We ran r²SCAN and r²SCAN+rVV10 on Tl4SiS4 (space group Cc) (remark: signs depend on the cell's orientation) and found that its EO coefficient r21 is -1.17 pm/V, its EO coefficient r33 is 0.86 pm/V, its EO coefficient r53 is 0.37 pm/V and its EO coefficient r23 is -0.04 pm/V. We ran r2SCAN on monoclinic CuNb2O6 (space group P21/c) (at 300 K) and found that its percentage ratio of third-order to harmonic forces under classical thermal sampling is 15, its percentage of the inverse lifetime of heat-carrying phonons due to four-phonon collisions is 11 and its percentage of lattice thermal conductivity from wave-like tunnelling is 15. We ran r²SCAN+rVV10 on rhombohedral ScI3 (space group R-3) and found that its highest lattice vibrational frequency is 274 cm⁻¹, its highest LO phonon frequency at Γ is 274 cm⁻¹, its arithmetic mean of the phonon frequencies is 108 cm⁻¹, its first-moment Debye temperature is 208 K, its width of the widest forbidden frequency range between phonon bands is 38 cm⁻¹ and its zero-point energy is 20.2 meV atom⁻¹. We ran r2SCAN on Ba2HoRuO6 (space group Fm-3m) (at 600 K) and found that its percentage ratio of third-order to harmonic forces under classical thermal sampling is 22, its percentage of the inverse lifetime of heat-carrying phonons due to four-phonon collisions is 25 and its percentage of lattice thermal conductivity from wave-like tunnelling is 13. When scheelite-type ZrGeO4 is calculated with r2SCAN, the binding energy E_b of the Frohlich hole polaron is 318 meV and the Fröhlich polaron binding energy E_p (electron) is 186 meV. We ran r2SCAN on orthorhombic La5Y3O12 (space group I212121) and found that its vibrational Helmholtz energy A_vib at 50 K is 51 meV atom⁻¹, its vibrational Helmholtz energy A_vib at 100 K is 49 meV atom⁻¹, its vibrational Helmholtz energy A_vib at 200 K is 38 meV atom⁻¹, its vibrational Helmholtz energy A_vib at 298 K is 18 meV atom⁻¹, its vibrational Helmholtz energy A_vib at 600 K is -83 meV atom⁻¹ and its vibrational Helmholtz energy A_vib at 1000 K is -274 meV atom⁻¹. We ran r2SCAN on orthorhombic Sn3O4 (space group Pbam) and found that its first moment of the normalized tin partial phonon density of states is 149 cm⁻¹ and its first moment of the normalized oxygen partial phonon density of states is 400 cm⁻¹. When rhombohedral CaBiO3 (space group R3) (at T = 300 K) is calculated with r2SCAN, the κ_lat (a axis) is 3.7 W/mK, the κ_ph ∥ b is 3.7 W/mK and the κ_L along c is 3.4 W/mK. We ran r2SCAN on trigonal TiSnGeO6 (space group P-31c) (at T = 600 K) and found that its κ_lat (a axis) is 6.9 W/mK, its κ_ph ∥ b is 6.9 W/mK and its κ_L along c is 7.5 W/mK. We ran r2SCAN on tetragonal SrB2C2 (space group I4/mcm) and found that its heat of formation is -0.38 eV/atom. We ran r2SCAN on hexagonal Gd3CdAlS7 (space group P63) (at T = 600 K) and found that its frequency at which the normalised accumulated lattice thermal conductivity for 100 nm crystallites reaches 50% is 35 cm⁻¹ and its frequency at which the normalised accumulated lattice thermal conductivity for 100 nm crystallites reaches 90% is 104 cm⁻¹. When rhombohedral CaCu4As2 (space group R-3m) is calculated with r²SCAN + SOC (remark: The undoped crystal's own electrons and holes change the coefficient by 10 μV/K or more up to 10²¹ per cm³ at 300 K, up to 10²¹ at 600 K and up to 10²¹ at 900 K, and the second set's often at heavier doping and lower temperature too. Those values, of which some even have their sign reversed, hang on the overlap, and on giving electrons and holes the same relaxation time. r2SCAN can close a real gap. HSE06 gives these bands no gap), the intrinsic Seebeck coefficient along the a axis at 300 K is -5 uV/K, the intrinsic Seebeck coefficient along the a axis at 600 K is -8 uV/K, the intrinsic Seebeck coefficient along the a axis at 900 K is -6 uV/K, the Seebeck coefficient along c at zero doping and T = 300 K is -23 uV/K, the Seebeck coefficient along c at zero doping and T = 600 K is -43 uV/K and the Seebeck coefficient along c at zero doping and T = 900 K is -60 uV/K. We ran r²SCAN and HSE06 on tetragonal Ag3F4 (space group I-42d) and found that its square of the largest thickness-shear coupling factor k is 1.4 %, its maximum e_31,f of a clamped film is 0.19 C m⁻² and its highest figure of merit for piezoelectric energy harvesting is 0.25 GPa. We ran r²SCAN+rVV10 and r²SCAN on AgAuAl2Te4 (space group I-4) and found that its square of the largest thickness-shear coupling factor k is 1.3 %, its maximum e_31,f of a clamped film is 0.19 C m⁻² and its highest figure of merit for piezoelectric energy harvesting is 0.37 GPa. We ran r2SCAN on cubic Ca6RuO8 (space group Fm-3m) and found that its first moment of the normalized calcium partial phonon density of states is 238 cm⁻¹, its first moment of the normalized ruthenium partial phonon density of states is 233 cm⁻¹ and its first moment of the normalized oxygen partial phonon density of states is 385 cm⁻¹. We ran r2SCAN on Ta3Ga2 (space group P4/mbm) and found that its electrical resistivity along the a axis at 300 K is 25 μΩ-cm and its ρ_c(300 K) is 11 μΩ-cm. We ran r2SCAN on alpha-ZnP2 (space group P43212) and found that its binding energy E_b of the Frohlich hole polaron is 5 meV and its Fröhlich polaron binding energy E_p (electron) is 9 meV. We ran r²SCAN+U on trigonal MnAs2O6 (space group P-31m) and found that its Δa/a_0 in percent at a ΔV/V_0 of 1% is 0.19 and its percent change in lattice parameter c per 1% change in volume is 0.62. When conduction electrons in orthorhombic Mg2CdZn2Se5 (space group Imm2) is calculated with r²SCAN + SOC, the Seebeck coefficient (1e+18 cm⁻³ doping, 600 K) is -356 uV/K, the Seebeck coefficient (1e+19 cm⁻³ doping, 600 K) is -172 uV/K and the Seebeck coefficient (1e+20 cm⁻³ doping, 600 K) is -53 uV/K. We ran r2SCAN on Ca3Lu4O9 (space group R3) and found that its rms displacement of Ca along c at 298 K is 0.096 Å, its 298 K rms displacement ⟨u_⊥c²⟩^(1/2) of calcium atoms is 0.082 Å, its rms displacement of Lu along c at 298 K is 0.064 Å, its 298 K rms displacement ⟨u_⊥c²⟩^(1/2) of lutetium atoms is 0.067 Å, its rms displacement of O along c at 298 K is 0.092 Å and its 298 K rms displacement ⟨u_⊥c²⟩^(1/2) of oxygen atoms is 0.087 Å. When orthorhombic Bi2SeS2 (space group Immm) is calculated with r²SCAN+rVV10 and r²SCAN, the vibrational frequency with the highest IR intensity is 68 cm⁻¹, the integrated IR intensity (strongest peak) is 2895 km/mol, the total integrated IR intensity is 6121 km/mol and the highest LO frequency of the IR-active modes is 263 cm⁻¹. When holes in NaBa4CuO4(CO3)2 (space group I-42m) is calculated with r²SCAN + SOC, the Seebeck coefficient (1e+18 cm⁻³ doping, 600 K) is 690 uV/K, the Seebeck coefficient (1e+19 cm⁻³ doping, 600 K) is 491 uV/K, the Seebeck coefficient (1e+20 cm⁻³ doping, 600 K) is 293 uV/K and the Seebeck coefficient (1e+21 cm⁻³ doping, 600 K) is 103 uV/K. When tetragonal Sb2O(SO4)2 (space group P41212) is calculated with HSE06, the electronic dielectric constant is 3.09, the n is 1.76, the optical birefringence is 0.094, the reflectivity below the band gap is 0.075 and the electronic polarizability volume is 18.8 Å³ per formula unit. We ran r2SCAN on cubic Zr3SnO8 (space group P-43m) and found that its highest LO frequency of the IR-active modes is 728 cm⁻¹.